DFT results

With SevenNet-l3i5 (machine-learned potential), we obtain for TaNbP$_2$ (Pc) (ε$_{biax}$ = +1.5% in the (001) plane) an energy difference ΔE with respect to the unstrained lattice of 8.268 meV per atom and an avg. in-plane stress (+ = tension) of 5.462 GPa.
With AM05, we obtain for TiMo (R-3m) (under 6 GPa) an atomic volume of 15 Å3/atom.